{"formula": "single Mg atom on freestanding pristine monolayer 1H-TaS2", "case": "TS for passing through the sheet", "xc": "rev-vdW-DF2", "distance from the sheet's mid-plane [Å]": 1.71, "Bader charge of Mg [e]": 1.61, "Hirshfeld moment of Mg [μB]": 0.00, "net spin moment [μB]": 0, "shortest Mg-S distance [Å]": 2.25, "shortest Mg-Ta distance [Å]": 2.93}
{"formula": "low-density amorphous structure of InGaZnO4 at 4.75 grams per cubic centimetre", "case": "Ga atom (bonded to 4 O; 3.76 Å from the defect) at an O vacancy holding two H (charge +2; as one H on metal and a hydroxyl; the missing O was bonded to 1 In and 3 Zn; nearest metals Zn at 1.9 Å, In at 1.9 Å, Zn at 2.0 Å, Zn at 3.1 Å and Zn at 3.2 Å)", "xc": "r2SCAN meta-GGA", "remark": "not checked against measurements; a learned potential made the glass; without the cell's charged background, about 0.2 eV higher per unit of positive charge; with the core hole its sign may differ", "initial-state Ga 1s binding-energy shift (relative to its element's mean in the defect-free film) [eV]": 0.15, "initial-state Ga 1s binding-energy shift (relative to the same atom without the defect) [eV]": 0.20}
{"formula": "wurtzite AlN alloyed with Sr and Sn at 12.5% and 12.5% of the cation sites, respectively", "case": "no applied stress, one SQS realization with cell contents Al36Sr6Sn6N48", "xc": "DFT (PBEsol)", "remark": "the same calculation in r2SCAN+rVV10 missed its lab check", "electromechanical coupling kt² [%]": 4.8}
{"formula": "bare amorphous Al2O3", "case": "reaction MoF6 → MoF5* + F*, 1.11 nm² cell", "xc": "r2SCAN+rVV10", "remark": "one patch of a glass that a learned potential made", "length of the new Mo-O bond in the product [Å]": 1.80, "length of the new F-Al bond in the product [Å]": 1.65}
{"formula": "gas-phase dissociation SiH2(NMe3)⁻ (in loosely held pieces) → SiH2⁻ + NMe3", "xc": "ωB97M-V//ωB97X-D3(BJ)", "remark": "not checked against measurements; the ion is at best metastable; a dipole-bound anion wouldn't show in this basis", "dissociation energy at 0 K [eV]": 0.18}
{"formula": "Se–Zr pair (neutral atoms, isolated)", "case": "lowest state found, referenced to the free atoms", "xc": "scalar-relativistic LDA", "remark": "not checked against measurements", "interaction energy (2.2 Å apart) [eV]": -6.396}
{"formula": "amorphous Si3N4 with 4.3 NH2 and 4.3 NH per nm²", "case": "tetrakis(dimethylamido)titanium adsorbed on a full inhibitor layer of acetylacetone (enol) (bound by Hacac + NH2* → C5H7O2* + NH3; 3.4 per nm²), less one molecule per cell,, 1.16 nm² cell", "xc": "ωB97M-V//r2SCAN+rVV10", "remark": "not checked against measurements; one patch of a glass that a learned potential made; the slab has a lower form", "molecular adsorption energy (negative if bound) [eV]": -0.64}
{"formula": "gaseous SbHMe2", "case": "name: hydridodimethylantimony", "xc": "B2GP-PLYP-D3(BJ)//ωB97X-D3(BJ)", "remark": "not checked against measurements", "vertical ionization energy [eV]": 8.70, "adiabatic ionization energy [eV]": 8.19}
{"formula": "amorphous SiO2 with 4.1 OH per nm²", "case": "etch step (*O)3Si(OH) + H2O(g) + H2O(g) → (*O)2Si(OH)2 + *OH + H2O(g) (H2O breaking the Si-O back bond, with a second H2O as the proton's relay), at a site where one Si atom starts bonded to O at 1.59, O at 1.61, O at 1.64, O at 1.65 Å, 1.45 nm² cell", "xc": "rev-vdW-DF2//r2SCAN+rVV10", "remark": "not checked against measurements; one patch of a glass that a learned potential made; one site of one small amorphous model; the surface is metastable, as it has a lower form", "co-adsorption energy of both molecules before reaction (negative if bound) [eV]": -1.33, "reaction energy (from the separated reactants to the separated products) [eV]": -0.93, "reaction energy (from the separated reactants to the separated products, at the best site found) [eV]": -1.23, "reaction energy (from the separated reactants to the adsorbed products, before desorption) [eV]": -1.60}
{"formula": "Si vacancy near the interface of HfO2/SiO2 on Si0.75Ge0.25(001) strained to Si", "case": "7.3 Å into the Si0.75Ge0.25 from interface 1, the upper (001) face of Si0.75Ge0.25 against SiO2, at a site bonded to 2 Ge + 2 Si, Fermi level at the VBM of Si0.75Ge0.25, against Si", "xc": "r2SCAN meta-GGA", "remark": "one site in one model; a nearby site is lower; a lower state of another sort isn't counted; not converged with the cell's size; not checked against measurements", "formation energy (charge +1) [eV]": 3.46}
{"formula": "elementary step BHOC(CH3)(CHC(CH3)(O))(ads) → acac(ads) + BH(ads) on the Mo(110) surface", "case": "acac: acetylacetonate", "xc": "r2SCAN+rVV10//rev-vdW-DF2", "remark": "not checked against measurements", "reaction energy (each species adsorbed separately) [eV]": -0.32}
{"formula": "Ta–Au pair (neutral atoms, isolated)", "case": "lowest state found, referenced to the free atoms", "xc": "scalar-relativistic LDA", "remark": "not checked against measurements", "interaction energy (1 Å apart) [eV]": 300.7}
{"formula": "a-TiO2 with an OH site density of 4.1 sites/nm²", "case": "reaction O-H* + MoCl5 → O-MoCl4* + HCl at a full inhibitor layer of butanethiol (bound by BuSH + OH* → C4H9S* + H2O; 2.7 per nm²), in-plane cell area 1.46 nm²", "xc": "r2SCAN+rVV10", "remark": "an unconfirmed saddle; one patch of a glass that a learned potential made", "Bader charge of the reacting O atom at the transition state [e]": -1.20, "Bader charge of the reacting H atom at the transition state [e]": 0.47, "Bader charge of the reacting Mo atom at the transition state [e]": 2.02, "Bader charge of the reacting Cl atom at the transition state [e]": -0.49}
{"formula": "NiCl2 (bulk)", "sg": "R-3m", "case": "etch reaction NiCl2(s) + 2 C2H6(g) → Ni(C2H5)2(g) + 2 HCl(g)", "xc": "r2SCAN+rVV10", "overall reaction energy per atom removed [eV]": 5.59}
{"formula": "gaseous InMe2(OAc)", "case": "name: (acetato)dimethylindium", "xc": "B2GP-PLYP-D3(BJ)//ωB97X-D3(BJ)", "remark": "not checked against measurements", "vertical ionization energy [eV]": 9.59, "adiabatic ionization energy [eV]": 8.57, "adiabatic electron affinity (the anion is rearranged) [eV]": 0.22, "anion vertical detachment energy (the anion is rearranged) [eV]": 1.73}
{"formula": "Rh(EtCp) adsorbed on Rh(111) precovered with 4.0 N per nm²", "case": "1.01 nm² cell", "xc": "rev-vdW-DF2", "remark": "this method missed its lab check on clean surfaces", "formation energy (against Rh(s), CH4(g) and H2(g)) [eV]": 5.60, "change in adsorption energy from the clean surface (positive if weaker) [eV]": -0.36}
{"formula": "a free-standing (001) film of 6 cation layers cut from polar orthorhombic (Pca21) HfO2", "case": "polar axis c, at +3% biaxial strain, with 1 × (OH⁻ added on the positive face and H⁺ added on the negative face) per 28 Å² cell", "xc": "PBEsol on r2SCAN+rVV10 geometries", "remark": "not checked against measurements", "surface energy (mean of both faces, relative to the equally strained crystal and free H2O at 0 K) [J/m2]": 1.22, "energy relative to the bulk monoclinic (P21/c) phase without strain and free H2O at 0 K [meV per cation]": 492.3, "energy of the equally strained crystal that it was cut from relative to the bulk monoclinic (P21/c) phase without strain [meV per cation]": 139.6}
{"formula": "zinc-blende gallium(III) arsenide", "case": "arsenic–gallium divacancy (VAs–VGa), most stable configuration of each charge state", "xc": "DD-r2SCAN", "relaxation volume (charge -2, Fermi level at the valence band top) [Å³]": -24.2, "relaxation volume (charge -2, Fermi level at the conduction band bottom) [Å³]": -60.7, "slope of the formation energy with tensile biaxial strain in the (001) plane (charge -2, Fermi level at the valence band top, minimum over orientations) [meV/%]": 95, "slope of the formation energy with tensile biaxial strain in the (001) plane (charge -2, Fermi level at the valence band top, maximum over orientations) [meV/%]": 198, "slope of the formation energy with tensile strain under uniaxial stress along [110] (charge -2, Fermi level at the valence band top, minimum over orientations) [meV/%]": 40, "slope of the formation energy with tensile strain under uniaxial stress along [110] (charge -2, Fermi level at the valence band top, maximum over orientations) [meV/%]": 149}
{"formula": "orthorhombic AlCu3", "sg": "Pmmn", "case": "exchange of a host Cu atom with a neighboring Cu vacancy, hop between symmetry-related 4e Cu sites 2.56 Å apart, Δr = (0, 0.5, 0) in crystal coordinates, a < b setting", "xc": "DFT (PBEsol)", "remark": "not checked against measurements", "energy barrier [eV]": 0.71}
{"formula": "amorphous In-Ga-Zn oxide (In:Ga:Zn = 4:2:3)", "case": "O atom (bonded to 2 In and 1 Zn; to 2 In, 1 Ga and 1 Zn without the defect; 2.40 Å from the defect) at an O vacancy holding two H (charge 0; as two H on metals; the missing O was bonded to 2 In and 2 Ga; nearest metals Ga at 1.7 Å, Ga at 2.2 Å, In at 2.4 Å, In at 2.4 Å and Zn at 3.6 Å)", "xc": "r2SCAN meta-GGA", "remark": "not checked against measurements; a learned potential made the glass; with the core hole its sign may differ", "initial-state O 1s binding-energy shift (relative to its element's mean in the defect-free film) [eV]": -0.08, "initial-state O 1s binding-energy shift (relative to the same atom without the defect) [eV]": -0.21}
{"formula": "AlCpCl adsorbed on Al/Rh-terminated RhAl(110)", "xc": "rev-vdW-DF2", "remark": "some starts fell apart, so it may be short-lived", "Al-Cl bond length within the adsorbate [Å]": 2.14}
{"formula": "aqueous [TiO(C2H3O2)(OH)3(H2O)]²⁻ ion", "case": "distorted octahedral, singlet, ligand bound by 1 carboxyl O; ligand, in any protonation state: acetate", "xc": "ωB97M-V/SMD//B3LYP-D4 with no outer waters", "intrinsic atomic orbital charge on Ti [e]": 1.34, "intrinsic atomic orbital charge on the acetate ligand [e]": -0.76, "mean intrinsic atomic orbital charge per hydroxide ligand [e]": -0.59, "intrinsic atomic orbital charge on the water ligand [e]": 0.00, "intrinsic atomic orbital charge on the oxo ligand [e]": -0.82, "intrinsic atomic orbital charge on the most positive H [e]": 0.404}
{"formula": "ligand-transfer intermediate in the gas-phase reaction Ti(CH3)Cl3 + Al(CH3)3 → Ti(CH3)2Cl2 + Al(CH3)2Cl", "case": "S = 0, new bonds formed and old bonds not yet broken", "xc": "ωB97X-D3(BJ)", "Al-Cl distance (bond that the reaction forms) [Å]": 2.22, "Al-Cl Mayer bond order (bond that the reaction forms)": 0.73}
{"formula": "otherwise H-passivated Si(001)-2×1 surface", "case": "reaction SiCl2(g) → SiCl2* (addition to dangling bonds; the Si atom bridges the two sites) at the two atoms of one dimer (bare Si and bare Si), in-plane supercell area 2.36 nm²", "xc": "r2SCAN+rVV10", "remark": "this method missed its lab check on barriers; a lower path may exist", "activation barrier (from the adsorbed state) [eV]": 0.75, "transition-state energy (relative to the separated reactants) [eV]": -1.33, "reverse barrier [eV]": 1.51}